Computed values

At the DFT-PBEsol level, TlCsO2 (R-3m, #166) shows a V/N of 18.0 Å^3/atom.